Simulation summary

* NiSi (No. 62), Zn replacing Ni (ZnNi): GGA-PBEsol (remark: not checked against measurements) formation energy above that of the most favorable Zn site, at the Ni-rich extreme where the formation energy of a native defect falls to zero 2.99 eV, formation energy above that of the most favorable Zn site, at the Si-rich extreme where the formation energy of a native defect falls to zero 0.00 eV, formation energy above that of the most favorable Zn site, for chemical potentials at the middle of their allowed range 0.92 eV
* TiSi2 (No. 70), Zn replacing Si (ZnSi), axes labelled so that c > b > a: r²SCAN (remark: not checked against measurements) formation energy above that of the most favorable Zn site, at the Ti-rich extreme where the formation energy of a native defect falls to zero 0.00 eV, formation energy above that of the most favorable Zn site, at the Si-rich extreme where the formation energy of a native defect falls to zero 2.13 eV, formation energy above that of the most favorable Zn site, for chemical potentials at the middle of their allowed range 0.00 eV
* RuAl (No. 221), Zn replacing Ru (ZnRu): r²SCAN (remark: not checked against measurements) formation energy above that of the most favorable Zn site, at the Ru-rich extreme where the formation energy of a native defect falls to zero 0.50 eV, formation energy above that of the most favorable Zn site, at the Al-rich extreme where the formation energy of a native defect falls to zero 0.00 eV, formation energy above that of the most favorable Zn site, for chemical potentials at the middle of their allowed range 0.00 eV
* CoSi (P213), Zn on Si's site: GGA-PBEsol (remark: not checked against measurements) formation energy above that of the most favorable Zn site, at the Co-rich extreme where the formation energy of a native defect falls to zero 0.00 eV, formation energy above that of the most favorable Zn site, at the Si-rich extreme where the formation energy of a native defect falls to zero 0.88 eV, formation energy above that of the most favorable Zn site, for chemical potentials at the middle of their allowed range 0.00 eV
* CuAl2 (I4/mcm), Zn on Cu's site: GGA-PBEsol (remark: not checked against measurements) formation energy above that of the most favorable Zn site, at the Cu-rich extreme where the formation energy of a native defect falls to zero 0.74 eV, formation energy above that of the most favorable Zn site, at the Al-rich extreme where the formation energy of a native defect falls to zero 0.00 eV, formation energy above that of the most favorable Zn site, for chemical potentials at the middle of their allowed range 0.07 eV
* MoSi2 (I4/mmm), Zn on Mo's site: RPBE (remark: not checked against measurements) formation energy above that of the most favorable Zn site, at the Mo-rich extreme where the formation energy of a native defect falls to zero 6.22 eV, formation energy above that of the most favorable Zn site, at the Si-rich extreme where the formation energy of a native defect falls to zero 0.00 eV, formation energy above that of the most favorable Zn site, for chemical potentials at the middle of their allowed range 2.20 eV